{"formula": "monoclinic ordered Cd0.2Mg0.8Se0.6Te0.4", "sg": "Cm, monoclinic", "xc": "MACE-MPA-0 (machine-learned potential)", "shear modulus (Hill average) [GPa]": 15.57, "Young's modulus (Hill average) [GPa]": 41.54, "Poisson's ratio (Hill average)": 0.334, "longitudinal speed of sound in a polycrystal [km/s]": 4.032, "transverse speed of sound in a polycrystal [km/s]": 2.013, "elastic Debye temperature [K]": 215.6}
{"formula": "MnZnF4", "sg": "C2/c", "xc": "DFT (r2SCAN)", "shear modulus (Hill average) [GPa]": 24.31, "Young's modulus (Hill average) [GPa]": 65.80, "largest spin moment on one atom [μB]": 4.414, "energy relative to the P-1 structure [meV/atom]": 45.09, "Poisson's ratio (Hill average)": 0.354, "longitudinal speed of sound in a polycrystal [km/s]": 4.787}
{"formula": "Y3TlC", "sg": "Pm-3m", "case": "on the lattice of Sc3TlC", "xc": "PET-OMat-S (machine-learned potential)", "shear modulus (Hill average) [GPa]": 98.44, "Young's modulus (Hill average) [GPa]": 247.0, "elastic constant C11 [GPa]": 338.6, "elastic constant C12 [GPa]": 82.54, "elastic constant C44 [GPa]": 82.48, "Poisson's ratio (Hill average)": 0.255}
{"formula": "rhombohedral ordered CdSe0.8Te0.2", "sg": "R3m, rhombohedral", "xc": "Stillinger-Weber (force field)", "shear modulus (Hill average) [GPa]": 27.57, "Young's modulus (Hill average) [GPa]": 69.90, "elastic constant C11 [GPa]": 87.74, "elastic constant C12 [GPa]": 31.59, "elastic constant C13 [GPa]": 29.51, "elastic constant C33 [GPa]": 94.84}
{"formula": "orthorhombic LaSnO2Br", "sg": "Fmm2, orthorhombic", "xc": "MACE-MPA-0 (machine-learned potential)", "shear modulus (Hill average) [GPa]": 29.87, "Young's modulus (Hill average) [GPa]": 75.51, "highest zone-centre vibration of the computed cell [cm⁻¹]": 480.6, "energy relative to the I4mm order [meV/atom]": 19.20, "Poisson's ratio (Hill average)": 0.264, "longitudinal speed of sound in a polycrystal [km/s]": 3.945}
{"formula": "Cu3N", "sg": "Pm-3m", "xc": "DFT-LDA", "shear modulus (Hill average) [GPa]": 43.47, "Young's modulus (Hill average) [GPa]": 118.4, "elastic constant C11 [GPa]": 301.5, "elastic constant C12 [GPa]": 64.39, "elastic constant C44 [GPa]": 18.75, "Poisson's ratio (Hill average)": 0.362}
{"formula": "tetragonal Rb2CaMgSb2", "sg": "P-4m2, tetragonal", "xc": "DFT (PBEsol)", "shear modulus (Hill average) [GPa]": 11.99, "Young's modulus (Hill average) [GPa]": 30.25, "elastic constant C11 [GPa]": 43.92, "elastic constant C12 [GPa]": 9.28, "elastic constant C13 [GPa]": 13.27}
{"formula": "tetragonal Cu2BiAlSe4", "sg": "I-42m, tetragonal", "xc": "SevenNet-0 (machine-learned potential)", "shear modulus (Hill average) [GPa]": 11.69, "Young's modulus (Hill average) [GPa]": 32.47, "elastic constant C11 [GPa]": 69.12, "elastic constant C12 [GPa]": 49.48, "elastic constant C13 [GPa]": 42.34, "elastic constant C33 [GPa]": 48.70}
{"formula": "monoclinic InGeBi", "sg": "Cm, monoclinic", "xc": "PET-OMat-S (machine-learned potential)", "shear modulus (Hill average) [GPa]": 10.28, "Young's modulus (Hill average) [GPa]": 28.11, "Poisson's ratio (Hill average)": 0.367, "longitudinal speed of sound in a polycrystal [km/s]": 2.490, "transverse speed of sound in a polycrystal [km/s]": 1.140, "elastic Debye temperature [K]": 126.3}
{"formula": "orthorhombic Sc2IrCoGa4", "sg": "Amm2, orthorhombic", "xc": "SevenNet-0 (machine-learned potential)", "shear modulus (Hill average) [GPa]": 27.50, "Young's modulus (Hill average) [GPa]": 76.66, "Poisson's ratio (Hill average)": 0.394, "longitudinal speed of sound in a polycrystal [km/s]": 4.466, "transverse speed of sound in a polycrystal [km/s]": 1.869, "elastic Debye temperature [K]": 248.0}
{"formula": "BiSF", "sg": "P4/nmm", "case": "on the lattice of YSF", "xc": "PET-OMAD-S+D3(BJ) (machine-learned potential)", "shear modulus (Hill average) [GPa]": 61.77, "Young's modulus (Hill average) [GPa]": 165.7, "elastic constant C11 [GPa]": 234.1, "elastic constant C12 [GPa]": 152.4, "elastic constant C13 [GPa]": 136.0, "elastic constant C33 [GPa]": 252.1}
{"formula": "trigonal In3Al2BAs6", "sg": "P3m1, trigonal", "xc": "MACE-MPA-0 (machine-learned potential)", "shear modulus (Hill average) [GPa]": 23.56, "Young's modulus (Hill average) [GPa]": 62.88, "elastic constant C11 [GPa]": 102.2, "elastic constant C12 [GPa]": 50.65, "elastic constant C13 [GPa]": 37.33, "elastic constant C33 [GPa]": 114.7}
{"formula": "monoclinic ordered BeSiP1.5Sb0.5", "sg": "C2, monoclinic", "xc": "PET-OMAD-S (machine-learned potential)", "shear modulus (Hill average) [GPa]": 54.24, "Young's modulus (Hill average) [GPa]": 133.7, "Poisson's ratio (Hill average)": 0.232, "longitudinal speed of sound in a polycrystal [km/s]": 6.851, "transverse speed of sound in a polycrystal [km/s]": 4.045, "elastic Debye temperature [K]": 508.3}
{"formula": "Cd3BeS2Te2", "sg": "Pm", "xc": "MACE-MPA-0 (machine-learned potential)", "shear modulus (Hill average) [GPa]": 16.61, "Young's modulus (Hill average) [GPa]": 44.44, "Poisson's ratio (Hill average)": 0.338, "longitudinal speed of sound in a polycrystal [km/s]": 3.688, "transverse speed of sound in a polycrystal [km/s]": 1.824, "elastic Debye temperature [K]": 201.5}
{"formula": "TiMoCN", "sg": "R3m", "xc": "PET-OMAD-S (machine-learned potential)", "shear modulus (Hill average) [GPa]": 161.5, "Young's modulus (Hill average) [GPa]": 407.7, "elastic constant C11 [GPa]": 481.7, "elastic constant C12 [GPa]": 171.4, "elastic constant C13 [GPa]": 197.4, "elastic constant C33 [GPa]": 474.3}
{"formula": "orthorhombic Sr4Al5Sn", "sg": "Amm2, orthorhombic", "case": "at the lattice parameters of Sr4Al5Ga", "xc": "SevenNet-0 (machine-learned potential)", "shear modulus (Hill average) [GPa]": 12.36, "Young's modulus (Hill average) [GPa]": 33.20, "Poisson's ratio (Hill average)": 0.344, "longitudinal speed of sound in a polycrystal [km/s]": 3.951, "transverse speed of sound in a polycrystal [km/s]": 1.929, "elastic Debye temperature [K]": 207.2}
{"formula": "cubic MgTiFe4", "sg": "F-43m, cubic", "xc": "EAM (force field)", "shear modulus (Hill average) [GPa]": 74.73, "Young's modulus (Hill average) [GPa]": 193.6, "elastic constant C11 [GPa]": 245.5, "elastic constant C12 [GPa]": 113.8, "elastic constant C44 [GPa]": 81.30, "Poisson's ratio (Hill average)": 0.295}
{"formula": "trigonal B2Al4N5As", "sg": "P3m1, trigonal", "xc": "PET-OMat-S (machine-learned potential)", "shear modulus (Hill average) [GPa]": 37.03, "Young's modulus (Hill average) [GPa]": 96.03, "elastic constant C11 [GPa]": 283.6, "elastic constant C12 [GPa]": 132.5, "elastic constant C13 [GPa]": 8.03, "elastic constant C33 [GPa]": 67.71}
{"formula": "Ge3STe2", "sg": "Cm", "xc": "DFT (PBEsol)", "shear modulus (Hill average) [GPa]": 29.82, "Young's modulus (Hill average) [GPa]": 72.98, "Poisson's ratio (Hill average)": 0.224, "longitudinal speed of sound in a polycrystal [km/s]": 3.786, "transverse speed of sound in a polycrystal [km/s]": 2.259}
{"formula": "tetragonal Ni6CuAgAl4", "sg": "I4/mmm, tetragonal", "xc": "PET-OMat-S (machine-learned potential)", "shear modulus (Hill average) [GPa]": 41.98, "Young's modulus (Hill average) [GPa]": 115.3, "elastic constant C11 [GPa]": 256.3, "elastic constant C12 [GPa]": 54.34, "elastic constant C13 [GPa]": 148.2, "elastic constant C33 [GPa]": 157.0}
{"formula": "MoIr5", "sg": "Cmmm", "xc": "PET-OMat-S (machine-learned potential)", "shear modulus (Hill average) [GPa]": 197.3, "Young's modulus (Hill average) [GPa]": 492.7, "Poisson's ratio (Hill average)": 0.248, "longitudinal speed of sound in a polycrystal [km/s]": 5.432, "transverse speed of sound in a polycrystal [km/s]": 3.142, "elastic Debye temperature [K]": 424.5}
{"formula": "rhombohedral ordered In0.5Al0.5P0.75Sb0.25", "sg": "R3m, rhombohedral", "xc": "MACE-MPA-0 (machine-learned potential)", "shear modulus (Hill average) [GPa]": 26.43, "Young's modulus (Hill average) [GPa]": 70.45, "elastic constant C11 [GPa]": 110.4, "elastic constant C12 [GPa]": 52.09, "elastic constant C13 [GPa]": 46.74, "elastic constant C33 [GPa]": 119.3}
{"formula": "PuS", "sg": "Pm-3m", "xc": "SevenNet-0 (machine-learned potential)", "shear modulus (Hill average) [GPa]": 25.97, "Young's modulus (Hill average) [GPa]": 71.30, "elastic constant C11 [GPa]": 134.3, "elastic constant C12 [GPa]": 73.13, "elastic constant C44 [GPa]": 23.28, "Poisson's ratio (Hill average)": 0.373}
{"formula": "tetragonal MnNi6In", "sg": "P4/mmm, tetragonal", "xc": "SevenNet-l3i5 (machine-learned potential)", "shear modulus (Hill average) [GPa]": 66.42, "Young's modulus (Hill average) [GPa]": 174.2, "elastic constant C11 [GPa]": 213.5, "elastic constant C12 [GPa]": 118.1, "elastic constant C13 [GPa]": 129.0, "elastic constant C33 [GPa]": 208.2}
{"formula": "monoclinic ordered ZrSnS3.5Se0.5", "sg": "Cm, monoclinic", "xc": "MACE-MPA-0 (machine-learned potential)", "shear modulus (Hill average) [GPa]": 20.78, "Young's modulus (Hill average) [GPa]": 52.39, "Poisson's ratio (Hill average)": 0.261, "longitudinal speed of sound in a polycrystal [km/s]": 3.975, "transverse speed of sound in a polycrystal [km/s]": 2.262, "elastic Debye temperature [K]": 257.3}
{"formula": "tetragonal ordered Cd0.5Zn0.5Te", "sg": "P4/mmm, tetragonal", "xc": "PET-OMAD-S (machine-learned potential)", "shear modulus (Hill average) [GPa]": 20.69, "Young's modulus (Hill average) [GPa]": 54.74, "elastic constant C11 [GPa]": 78.90, "elastic constant C12 [GPa]": 52.95, "elastic constant C13 [GPa]": 22.98, "elastic constant C33 [GPa]": 107.7}
{"formula": "tetragonal HfNi8", "sg": "I4/mmm, tetragonal", "xc": "MACE-MPA-0 (machine-learned potential)", "shear modulus (Hill average) [GPa]": 77.24, "Young's modulus (Hill average) [GPa]": 202.9, "elastic constant C11 [GPa]": 301.0, "elastic constant C12 [GPa]": 92.08, "elastic constant C13 [GPa]": 147.2, "elastic constant C33 [GPa]": 261.1}
{"formula": "tetragonal SrCuBi", "sg": "P4/nmm, tetragonal", "xc": "DFT (PBEsol)", "shear modulus (Hill average) [GPa]": 23.40, "Young's modulus (Hill average) [GPa]": 59.54, "elastic constant C11 [GPa]": 78.98, "elastic constant C12 [GPa]": 24.48, "elastic constant C13 [GPa]": 28.70, "elastic constant C33 [GPa]": 70.62}
{"formula": "MgTaCo2", "sg": "Fm-3m", "case": "on the lattice of MgTaRu2", "xc": "MACE-MPA-0 (machine-learned potential)", "shear modulus (Hill average) [GPa]": 54.97, "Young's modulus (Hill average) [GPa]": 139.6, "elastic constant C11 [GPa]": 162.4, "elastic constant C12 [GPa]": 70.29, "elastic constant C44 [GPa]": 61.86, "Poisson's ratio (Hill average)": 0.270}
{"formula": "trigonal ordered Ge0.2Si0.8C", "sg": "P3m1, trigonal", "case": "at the lattice parameters of SnSi4C5", "xc": "DFT (PBEsol)", "shear modulus (Hill average) [GPa]": 164.0, "Young's modulus (Hill average) [GPa]": 367.6, "elastic constant C11 [GPa]": 407.5, "elastic constant C12 [GPa]": 60.23, "elastic constant C13 [GPa]": 21.94}
{"formula": "monoclinic Mg2MoN3", "sg": "C2/c, monoclinic", "xc": "SevenNet-l3i5 (machine-learned potential)", "shear modulus (Hill average) [GPa]": 44.34, "Young's modulus (Hill average) [GPa]": 118.5, "Poisson's ratio (Hill average)": 0.336, "longitudinal speed of sound in a polycrystal [km/s]": 6.457, "transverse speed of sound in a polycrystal [km/s]": 3.209, "elastic Debye temperature [K]": 468.4}
{"formula": "tetragonal SrCoCuGe2", "sg": "I-4m2, tetragonal", "xc": "MACE-MPA-0 (machine-learned potential)", "shear modulus (Hill average) [GPa]": 34.49, "Young's modulus (Hill average) [GPa]": 87.69, "elastic constant C11 [GPa]": 128.1, "elastic constant C12 [GPa]": 20.32, "elastic constant C13 [GPa]": 50.80, "elastic constant C33 [GPa]": 78.56}